compound, space group, case, method, remark, result
"SiH2(NEt2)2 adsorbed on hydroxylated β-Ga2O3(010), with 5.8 terminal OH and 5.8 bridging OH per nm²", -, "coverage 0.49 per nm², reacted: split into SiC8H21N2 (on O) and H (on Ga), 1 Si-H bond opened", rev-vdW-DF2//r²SCAN+rVV10, not checked against measurements; other products may be lower, adsorption energy of the reacted state relative to the gas-phase molecule (negative if exothermic) -1.19 eV
InGaZnO₄, P2/m, "complex formed by the In vacancy and a Ga antisite on the Zn site, with its cations ordered, on the In site with 6 O neighbours at a mean 2.19 Å, net spin 2 μB at charge 0 and 1 μB at charge -1", DD-r²SCAN, one charge is never the lowest (negative U); the same atoms are lower as another defect, generalised configuration coordinate offset ΔQ between the 0 and -1 charge states 3.53 amu^½ Å; ΔR_max between charge states 0 and -1 0.21 Å
GaN, P63mc, "cleavage through a sheet of Al on Ga sites in the (10-10) plane, wurtzite structure, 1.51 Al per nm² or 1 per 4 primitive cells of the plane, neutral cell, cut between atomic planes 1.84 Å apart, with Ga and N outermost on both sides, with Al on the relaxed surface after cleaving", DFT-r2SCAN, -, Al Bader charge 2.41 e; nearest Al–N separation 1.835 Å; height h_Al above the highest host surface atom -0.84 Å
interstitial O near the interface of amorphous HfO2 on amorphous In2O3, -, "1.0 Å into the amorphous In2O3 from interface 1, bonded to 1 Hf + 2 In at charge +2, bonded to 2 Hf + 2 In at charge -2, Fermi level at the VBM of amorphous In2O3, against O2 molecules", DFT-r2SCAN, one site in one model; not converged with the cell's size; not checked against measurements, defect formation energy in charge state +1 0.70 eV